Computed values

When InP3 (R-3m) (r2SCAN structure) is calculated with LAK (remark: its Fermi surface is small, so slight doping could change this greatly), the G/A (ballistic) across (0001) is 0.0503 ×10¹⁵ S/m², the G/A (ballistic) across (10-10) is 0.0466 ×10¹⁵ S/m², the G/A (ballistic) across (11-20) is 0.0465 ×10¹⁵ S/m² and the G/A (ballistic) across (10-11) is 0.0473 ×10¹⁵ S/m².
When orthorhombic Na2In (#20) (r2SCAN-relaxed structure, a < c < b) is calculated with DFT-PBEsol (remark: its Fermi surface is small, so slight doping could change this greatly), the G/A (ballistic) across (001) is 0.0460 ×10¹⁵ S/m², the G/A (ballistic) across (100) is 0.0454 ×10¹⁵ S/m², the G/A (ballistic) across (010) is 0.0387 ×10¹⁵ S/m², the G/A (ballistic) across (110) is 0.0433 ×10¹⁵ S/m², the G/A (ballistic) across (101) is 0.0458 ×10¹⁵ S/m² and the G/A (ballistic) across (011) is 0.0450 ×10¹⁵ S/m².
We ran TASK on tetragonal dimolybdenum nitride (#141) (remark: not checked against measurements; the lattice has imaginary phonons at 295 K in one or more functionals) and found that its G/A (ballistic) across (001) is 0.845 ×10¹⁵ S/m², its G/A (ballistic) across (100) is 0.924 ×10¹⁵ S/m², its G/A (ballistic) across (110) is 0.915 ×10¹⁵ S/m², its G/A (ballistic) across (101) is 0.917 ×10¹⁵ S/m², its G/A (ballistic) across (111) is 0.919 ×10¹⁵ S/m² and its orientation-averaged ballistic conductance per unit area is 0.909 ×10¹⁵ S/m².
When beta1-NiZn (#123) (cell and coordinates from the r²SCAN meta-GGA) is calculated with DFT-PBEsol, the G/A (ballistic) across (001) is 1.05 ×10¹⁵ S/m², the G/A (ballistic) across (100) is 0.699 ×10¹⁵ S/m², the G/A (ballistic) across (110) is 0.606 ×10¹⁵ S/m², the G/A (ballistic) across (101) is 0.787 ×10¹⁵ S/m² and the G/A (ballistic) across (111) is 0.740 ×10¹⁵ S/m².
When C14 YOs2 (cell and coordinates from the r²SCAN meta-GGA) is calculated with DFT-PBEsol, the G/A (ballistic) across (0001) is 0.831 ×10¹⁵ S/m², the G/A (ballistic) across (10-10) is 0.620 ×10¹⁵ S/m², the G/A (ballistic) across (11-20) is 0.630 ×10¹⁵ S/m² and the G/A (ballistic) across (10-11) is 0.721 ×10¹⁵ S/m².
When Ti5Al2C3 MAX phase (cell and coordinates from the r²SCAN meta-GGA) is calculated with DFT-HSE06, the G/A (ballistic) across (0001) is 0.136 ×10¹⁵ S/m², the G/A (ballistic) across (10-10) is 0.483 ×10¹⁵ S/m², the G/A (ballistic) across (11-20) is 0.462 ×10¹⁵ S/m² and the G/A (ballistic) across (10-11) is 0.482 ×10¹⁵ S/m².
When Au3Cd (Pm-3m) (r2SCAN structure) is calculated with DFT-r2SCAN, the G/A (ballistic) across (001) is 0.835 ×10¹⁵ S/m², the G/A (ballistic) across (110) is 0.876 ×10¹⁵ S/m² and the G/A (ballistic) across (111) is 0.849 ×10¹⁵ S/m².
We ran DFT-PBEsol on orthorhombic TaFeP (#62) (r2SCAN cell and atomic positions, with c > a > b) and found that its G/A (ballistic) across (111) is 0.206 ×10¹⁵ S/m².
When orthorhombic ScCd7 (#63) (r2SCAN-relaxed structure, a < c < b) is calculated with r²SCAN with spin–orbit coupling, the G/A (ballistic) across (001) is 0.412 ×10¹⁵ S/m², the G/A (ballistic) across (100) is 0.413 ×10¹⁵ S/m², the G/A (ballistic) across (010) is 0.429 ×10¹⁵ S/m², the G/A (ballistic) across (110) is 0.425 ×10¹⁵ S/m², the G/A (ballistic) across (101) is 0.416 ×10¹⁵ S/m² and the G/A (ballistic) across (011) is 0.442 ×10¹⁵ S/m².
When orthorhombic Ca2Pt2Cd (#71) (relaxed using the r2SCAN functional, a the shortest axis and c the longest) is calculated with DFT-HSE06, the G/A (ballistic) across (111) is 0.553 ×10¹⁵ S/m².
When tetragonal CaCoSi (#129) (cell and coordinates from the r²SCAN meta-GGA) is calculated with DFT-r2SCAN (remark: without dispersion, so weakly bound layers or chains may lie too far apart), the G/A (ballistic) across (001) is 0.491 ×10¹⁵ S/m², the G/A (ballistic) across (100) is 0.394 ×10¹⁵ S/m², the G/A (ballistic) across (110) is 0.436 ×10¹⁵ S/m², the G/A (ballistic) across (101) is 0.442 ×10¹⁵ S/m² and the G/A (ballistic) across (111) is 0.448 ×10¹⁵ S/m².
When MgNi6Ge6 (P6/mmm) (r2SCAN structure) is calculated with DFT-HSE06, the G/A (ballistic) across (0001) is 0.751 ×10¹⁵ S/m², the G/A (ballistic) across (10-10) is 0.454 ×10¹⁵ S/m², the G/A (ballistic) across (11-20) is 0.455 ×10¹⁵ S/m² and the G/A (ballistic) across (10-11) is 0.543 ×10¹⁵ S/m².
When tetragonal La7Ni16 (#121) (cell and coordinates from the r²SCAN meta-GGA) is calculated with LAK, the G/A (ballistic) across (001) is 0.231 ×10¹⁵ S/m², the G/A (ballistic) across (100) is 0.217 ×10¹⁵ S/m², the G/A (ballistic) across (110) is 0.224 ×10¹⁵ S/m², the G/A (ballistic) across (101) is 0.226 ×10¹⁵ S/m² and the G/A (ballistic) across (111) is 0.227 ×10¹⁵ S/m².
When full-Heusler Ni2NbGa (cell and coordinates from the r²SCAN meta-GGA) is calculated with LAK (remark: the lattice has imaginary phonons at 295 K in one or more functionals), the G/A (ballistic) across (001) is 0.574 ×10¹⁵ S/m², the G/A (ballistic) across (110) is 0.594 ×10¹⁵ S/m² and the G/A (ballistic) across (111) is 0.618 ×10¹⁵ S/m².
When Sc3As2 (Pnma) (r2SCAN structure, axes b < a < c) is calculated with r²SCAN with spin–orbit coupling, the G/A (ballistic) across (111) is 0.304 ×10¹⁵ S/m².
We ran DFT-r2SCAN on Lu3Pt4 (R-3) (r2SCAN structure) and found that its G/A (ballistic) across (0001) is 0.322 ×10¹⁵ S/m², its G/A (ballistic) across (10-10) is 0.295 ×10¹⁵ S/m², its G/A (ballistic) across (11-20) is 0.296 ×10¹⁵ S/m² and its G/A (ballistic) across (10-11) is 0.319 ×10¹⁵ S/m².